the gas-phase ligand exchange Rh(hfac)(CO)2 + AlH(CH3)2 → RhH(CO)2 + Al(hfac)(CH3)2, hfac: hexafluoroacetylacetonate / PBE0-D3(BJ)//ωB97X-D3(BJ) (remark: not checked against measurements) / enthalpy change at 298 K from the separated reactants to the singlet activated complex of step 1 of 2 -27.7 kJ mol⁻¹